{"compound": "Sr3PbF8", "space_group": "No. 221", "method": "BLYP", "theoretical Eg^dir [eV]": 5.777}
{"compound": "NaCl-type potassium hydride", "method": "AM05", "hole effective mass (harmonic mean over directions) [m_0]": 1.114}
{"compound": "Ba2AuGaBr8", "space_group": "No. 99", "method": "rev-vdW-DF2", "remark": "doubtful", "N(E) within ~0.4 eV of EF [states/eV per atom]": 0.163}
{"compound": "InLiO", "space_group": "No. 123", "system": "-1.6% biaxial strain in the (110) plane", "method": "DFT-LDA", "volume [Å^3/atom]": 12}